PBE0-D3(BJ) on r2SCAN+rVV10 geometries predicts that the reaction Si-O + H2S → Si-SH + H-O of one molecule with one Si-O bond in SiO₂ with an amorphous structure (at one 1.63 Å bond picked for a low transition state, with the attacked Si bonded to 4 O, and the leaving O to 2 Si at an angle of 117° to the bond) (remark: the same calculation in r2SCAN+rVV10 missed its lab check on reaction energies; a learned potential made the glass) has a reaction energy (from the free gas and the empty glass, negative if favourable) of 0.54 eV.

LC-ωPBE-D3(BJ)/SMD//B3LYP-D4 predicts that the aqueous cleavage of the Si-N bond of Si(NH2)2-NH in the ring Si(NH2)2NH(SiH2NH) (a cluster model of silicon nitride) by HF2⁻ (3 further explicit waters, etchant at 1 mol/L, associative path) (remark: this method missed its lab check; in ωB97M-V/SMD it lies below a neighboring minimum, so is no barrier from that side) has a Gibbs energy of the second transition state relative to the separated reactants (Si-N breaks, 25 °C) of -40.6 kJ/mol.

r2SCAN on HSE06 geometries predicts that an Yᵢ center in c-silicon (charge +2, spin 1/2, about C3v symmetry) has a net spin on all the Si atoms of 0.83 electrons and a net spin on all the Y atoms of 0.17 electrons.

r2SCAN+rVV10//rev-vdW-DF2 predicts that the reaction cyclo[C(CHCH2)CHCHCHCHCH]* + O* → cyclo[C(CHCH)CHCHCHCHCH]* + OH* on Ru(10-11) (remark: not checked against measurements) has a reaction energy (each species adsorbed separately) of 0.34 eV.

RPBE on rescaled r2SCAN geometries gives a freestanding 0.42-nm-thick (111)-oriented thin film of RuSi (ruthenium monosilicide) (Pm-3m) (5 atomic layers, both faces Si-terminated) (remark: this method missed its lab check on elements' work functions) a work function of 4.99 eV.

r2SCAN ΔSCF on r2SCAN+rVV10 geometries gives a surface O atom (bonded to H and Ga, and to W of the adsorbate; donating an H bond to O; 1.4 Å below the adsorbate-free surface's top heavy atom) beside the adsorbed product of the step O-WF5* + H2O → O-WF4(OH)* + HF (earlier: WF6 binds at O-H and loses F as HF) on a-InGaZnO₄ (6.9 OH/nm²) (coverage 0.86 per nm²) (remark: its lab check passed, but had no case like this; one small patch, and a learned potential made the glass; the surface is metastable, as it has a lower form; the product may have lower forms) a core-level O 1s binding energy (from the vacuum level of the adsorbate-free surface, calibrated to one measured line) of 537.01 eV, a core-level O 1s binding-energy shift (relative to the substrate's own line) of 2.47 eV, an initial-state part of the O 1s shift (relative to the substrate's own line) of 1.40 eV and a final-state (screening) part of the O 1s shift (relative to the substrate's own line) of 1.07 eV.

transition-state theory on rev-vdW-DF2//r2SCAN+rVV10 predicts that the reaction N-H* + HfI4 → N-HfI3* + HI at a full inhibitor layer of acetylacetone (enol) (bound by Hacac + NH2* → C5H7O2* + NH3; 3.4 per nm²) on amorphous Si₃N₄ with 4.3 NH₂ and 4.3 NH per 100 Å² of surface (1.16 nm² cell, gas at 10 Pa) (remark: not checked against measurements; from a constrained structure, not a true saddle; its edge-sharing tetrahedra may be unusually reactive; one patch of a glass that a learned potential made; other bonds change too; the slab has a lower form; with estimated vibrations) has a log10 of the rate constant of the reaction from the adsorbed state in s⁻¹ (250 °C) of -41.2.

transition-state theory on r2SCAN+rVV10 predicts that the reaction [C2H5S]* + Mo(CO)6 → [C2H5S]Mo(CO)5* + CO at a full inhibitor layer of ethanethiol (bound by EtSH + OH* → C2H5S* + H2O; 4.5 per nm²), less one molecule per cell, on amorphous Al2O3 with 7.2 OH per nm² (1.11 nm² cell, gas at 10 Pa) (remark: not checked against measurements; one patch of a glass that a learned potential made; the slab has a lower form; with estimated vibrations) has a log10 of the net rate per site in s⁻¹, ignoring competing reactions (150 °C) of -7.8, a log10 of the net rate per site in s⁻¹, ignoring competing reactions (250 °C) of -6.3 and a log10 of the net rate per site in s⁻¹, ignoring competing reactions (350 °C) of -5.2.

optB86b-vdW gives a 3-layer stack of MoS2 in AbA CaC AbA stacking (sites lettered from the bottom, anions in capitals) (remark: not checked against measurements) a lattice constant (fixed at the lone layer's) of 3.161 Å, an interlayer binding energy (per interface) of 25.17 meV/Å², an electrostatic potential step (vacuum above minus below) of 0.0 mV and an out-of-plane 2D polarization (positive upward) of 0.000 pC/m.

binary-encounter-Bethe (BEB) theory on Hartree-Fock orbitals with an ωB97M-V threshold gives gaseous Nb(O)H (name: hydridooxoniobium) (remark: not checked against measurements; Hartree-Fock's electronic state may differ from DFT's) a total electron-impact ionization cross section at 8 eV of 0.0533 Å², a total electron-impact ionization cross section at 10 eV of 0.349 Å², a total electron-impact ionization cross section at 12 eV of 0.796 Å², a total electron-impact ionization cross section at 15 eV of 1.82 Å², a total electron-impact ionization cross section at 20 eV of 3.48 Å² and a total electron-impact ionization cross section at 30 eV of 5.37 Å².

G0W0 from r2SCAN + r2SCAN relaxation energies predicts that an Agᵢ center in rutile titanium dioxide (P4₂/mnm) (remark: a lower state may be missing; less sure for a partly filled d or f shell; a charge may not be stable; the host's gap is unsure; the guest may have taken a host atom's site; not converged with the cell's size; not checked against measurements) has a transition level above valence band (+3/+2) of 1.13 eV and a transition level above valence band (+2/+1) of 1.20 eV.

HISS predicts that Al_In + H near the interface of amorphous HfO₂ on amorphous In₂O₃ (0.3 Å into the amorphous In2O3 from interface 1) (remark: one site in one model; not checked against measurements) has a binding energy (positive if bound) relative to a free H atom (Fermi level at the VBM of amorphous In2O3) of 6.11 eV, a binding energy (positive if bound) relative to a free H atom (Fermi level at mid-gap of amorphous In2O3) of 4.63 eV and a binding energy (positive if bound) relative to a free H atom (Fermi level at the CBM of amorphous In2O3) of 3.15 eV.

r2SCAN+rVV10 gives the 180° domain wall on (11-20) in wurtzite SiC (the armchair inversion boundary) (remark: not checked against measurements; small changes of the gap are unreliable) a theoretical band gap (of a single domain, on the supercell's k-mesh) of 2.61 eV, a theoretical band gap (with the walls, on the supercell's k-mesh) of 2.70 eV, a valence band edge relative to a single domain's of 0.02 eV and a conduction band edge relative to a single domain's of 0.11 eV.

r2SCAN ΔSCF on r2SCAN+rVV10 geometries gives a Zr atom (bonded to 4 Cl, and to O of the surface) of intact adsorbed ZrCl4 on TiN(111) with a complete O monolayer at the would-be N positions and 1/3 ML of H bound to O (coverage 1.08 per nm²) (remark: not checked against measurements; an idealized termination; less sure for a transition metal in a compound) a core-level Zr 3d5/2 binding-energy shift (relative to Zr bonded to 4 Cl in gaseous ZrCl4, after adding the adsorbate-free surface's work function) of -4.23 eV, an initial-state part of the Zr 3d5/2 shift (relative to Zr bonded to 4 Cl in gaseous ZrCl4, after adding the adsorbate-free surface's work function) of -1.68 eV and a final-state (screening) part of the Zr 3d5/2 shift (relative to Zr bonded to 4 Cl in gaseous ZrCl4, after adding the adsorbate-free surface's work function) of -2.55 eV.

PBE0-D3(BJ) predicts that gaseous V(NiPr2)4 has a shortest V-N distance (centre to ligand) of 1.876 Å, a longest V-N distance (centre to ligand) of 1.896 Å, an intrinsic atomic orbital charge on the central V of 1.28 e and a Bader charge on the central V of 1.94 e.

GGA-PBEsol gives a Co_Si center in WSi₂ (tungsten disilicide) (I4/mmm) (remark: not checked against measurements) a formation energy relative to that of Co's most stable site (extreme W-rich limit, where a native defect costs no energy) of 0.00 eV, a formation energy relative to that of Co's most stable site (extreme Si-rich limit, where a native defect costs no energy) of 4.49 eV and a formation energy relative to that of Co's most stable site (chemical potentials midway between their two extremes) of 0.55 eV.